Simulation summary

Q: What does r2SCAN+rVV10 give for InS3Zr in P-31m?
A: The D_calc is 3.91 g cm⁻³, the energy relative to competing phases is 83 meV atom⁻¹ and the E_coh is 4.85 eV/atom.

Q: What does r2SCAN give for calcium pyrovanadate (Ca2V2O7) in P41212?
A: The D_calc is 3.25 g cm⁻³, the energy relative to competing phases is 6 meV atom⁻¹ and the E_coh is 6.03 eV/atom.

Task: estimate the r2SCAN+rVV10 result for CuZn in P-6m2.
Answer: D_calc 8.69 g cm⁻³, energy relative to competing phases 35 meV atom⁻¹, E_coh 2.99 eV/atom and N(EF) 0.28 per eV per atom
When CuZn (zhanghengite, Pm-3m) is measured, the density is 8.32 g/cm³ (calculated from X-ray cell).

Task: estimate the r2SCAN result for HfMo6S8 in R-3.
Answer: D_calc 6.45 g cm⁻³, energy relative to competing phases 44 meV atom⁻¹ and E_coh 5.15 eV/atom

Task: estimate the r2SCAN result for B8 beryllium telluride.
Answer: D_calc 5.84 g cm⁻³, energy relative to competing phases 561 meV atom⁻¹ and N(EF) 0.11 per eV per atom
In the lab, BeTe (zincblende, F-43m) shows a density of 5.09 g/cm³ (calculated density).

Q: What does r2SCAN give for Al9Sc2Y in P4/mmm?
A: The D_calc is 3.29 g cm⁻³, the energy relative to competing phases is 16 meV atom⁻¹, the E_coh is 4.17 eV/atom and the N(EF) is 0.29 per eV per atom.

Q: What does r2SCAN give for AlBiCl6 in R3?
A: The D_calc is 3.32 g cm⁻³, the energy relative to competing phases is 26 meV atom⁻¹ and the E_coh is 3.16 eV/atom.

Q: What does r2SCAN+rVV10 give for Bi2O4Sr in Pbam?
A: The D_calc is 6.74 g cm⁻³, the energy relative to competing phases is 112 meV atom⁻¹ and the E_coh is 4.43 eV/atom.
In the lab, Bi2O4Sr (C2/m) shows a density of 7.392 g/cm³ (from XRD lattice parameters).

Q: What does r2SCAN+rVV10 give for At3PbRb in R3c?
A: The D_calc is 6.13 g cm⁻³ and the energy relative to competing phases is 59 meV atom⁻¹.

Q: What does r2SCAN+rVV10 give for Hg2GeTe4 in I-4?
A: The D_calc is 7.15 g cm⁻³, the energy relative to competing phases is -15 meV atom⁻¹ and the E_coh is 2.33 eV/atom.

Q: What does r2SCAN give for Ta6O in C2/m?
A: The D_calc is 16.06 g cm⁻³, the energy relative to competing phases is 9 meV atom⁻¹, the E_coh is 7.85 eV/atom and the N(EF) is 0.52 per eV per atom.

Q: What does r2SCAN give for NpTiU in P-6m2?
A: The D_calc is 16.07 g cm⁻³, the E_coh is 4.85 eV/atom and the N(EF) is 1.014 per eV per atom.

Task: estimate the r2SCAN result for CuO8V3 in P-1.
Answer: D_calc 3.79 g cm⁻³, energy relative to competing phases 27 meV atom⁻¹ and E_coh 5.61 eV/atom

Task: estimate the r2SCAN+U+rVV10 result for CuMg4O5 in I4/m.
Answer: D_calc 4.31 g cm⁻³

Task: estimate the r2SCAN+rVV10 result for W2SiS6 in P-3m1.
Answer: D_calc 5.99 g cm⁻³, energy relative to competing phases 41 meV atom⁻¹ and E_coh 5.27 eV/atom

Q: What does r2SCAN give for OSiSr3 in Pnma?
A: The D_calc is 3.97 g cm⁻³, the energy relative to competing phases is -19 meV atom⁻¹ and the E_coh is 4.07 eV/atom.

Task: estimate the r2SCAN+rVV10 result for Cl6KNaSn2 in R3.
Answer: D_calc 2.84 g cm⁻³, energy relative to competing phases 50 meV atom⁻¹ and E_coh 3.28 eV/atom

Q: What does r2SCAN give for CoH4Mg2 in Fd-3m?
A: The D_calc is 2.92 g cm⁻³, the energy relative to competing phases is 401 meV atom⁻¹, the E_coh is 2.37 eV/atom and the N(EF) is 0.19 per eV per atom.

Task: estimate the r2SCAN+U result for B2NiO6Sn in R-3.
Answer: D_calc 5.17 g cm⁻³ and energy relative to competing phases -30 meV atom⁻¹

Task: estimate the r2SCAN result for Os8Ga4Sn3Ge6 in C2/c.
Answer: D_calc 12.88 g cm⁻³, energy relative to competing phases 82 meV atom⁻¹ and E_coh 5.23 eV/atom

Task: estimate the r2SCAN result for Mg5Sb12Sn6Zn in P1.
Answer: D_calc 4.77 g cm⁻³, energy relative to competing phases 8 meV atom⁻¹ and E_coh 2.70 eV/atom

Q: What does r2SCAN give for In2Ir4Sn5Te6 in P1?
A: The D_calc is 9.21 g cm⁻³, the energy relative to competing phases is 69 meV atom⁻¹ and the E_coh is 4.09 eV/atom.

Task: estimate the r2SCAN result for Hf2KNb2O12Sr3 in P-4m2.
Answer: D_calc 6.39 g cm⁻³, energy relative to competing phases 35 meV atom⁻¹, E_coh 6.58 eV/atom and N(EF) 0.20 per eV per atom

Task: estimate the PBEsol result for Al3Cu2Pr in P6/mmm.
Answer: D_calc 5.69 g cm⁻³ and N(EF) 0.31 per eV per atom